Computed values

Cu2ZnY2Se5 [Cm]
functional: AM05
electron effective mass: 0.24 m0

fluorite-type CoSi2 [Fm-3m], +1% biaxial strain in the (111) plane
functional: DFT (LDA)
density of states within about 0.2 eV of the Fermi energy: 0.341 states/eV per atom
average v_F: 7.492 10⁵ m/s
direction-averaged Drude plasma frequency: 6.484 eV
ab-plane unscreened plasma frequency: 6.458 eV
intraband plasma frequency ω_p (E ∥ c): 6.534 eV
ρ_0λ averaged over transport directions: 9.248 10⁻¹⁶ Ω m²
experimental value: unstrained CoSi2 (Fm-3m): plasma energy 5.8 eV (optical)

HfSnS2Se2 [Cm], -3% strain applied along the [001] axis
functional: rVV10
lowest zone-centre optic mode frequency (negative when imaginary): 47.91 cm-1

ordered SrTe0.5S0.5 [P4/mmm]
functional: DFT (PBEsol)
highest Gamma-point phonon wavenumber of the calculated cell: 170.8 cm-1
ΔE_mix vs. Fm-3m SrS and Fm-3m SrTe: 101.1 meV atom⁻¹

NiAs-type SnCu [P63/mmc], +2.4% biaxial strain in the (10-10) plane
functional: HSE03
calculated band gap E_g: 0.00 eV

HfTe2 [P63mc], +2% biaxial strain in the (0001) plane, other dimensions held
functional: r2SCAN+rVV10
strain energy: 6.537 meV atom⁻¹
half-trace of the in-plane stress tensor (compression negative): 1.710 GPa

ordered ZrTa0.5Nb0.5O4F [P2]
functional: hybrid DFT (HSE06)
calculated band gap E_g: 4.83 eV

TiCo4Ge3 [I4/mmm]
functional: DFT (r2SCAN)
remark: doubtful
average volume per atom: 12.2 Å³/atom

Mo2Pd5Ir [Amm2], +1.12% [100]/[001] shear strain
functional: MS-B86bl
density of states within about 0.2 eV of the Fermi energy: 0.718 states/eV per atom
strain energy: 0.457 meV atom⁻¹
shearing stress (τ): 0.899 GPa

Sr2Au2ZnSi5 [Amm2], -1% uniaxial strain along [100]
functional: r2SCAN+SOC
calculated band gap E_g: 0.00 eV

MgZn5CdTe7 [Cm]
functional: hybrid DFT (HSE06)
formation energy per atom: -0.67 eV/atom

CoNi2Ga3 [P4/mmm], pressure: 4 GPa
functional: r2SCAN+rVV10
average volume per atom: 11.4 Å³/atom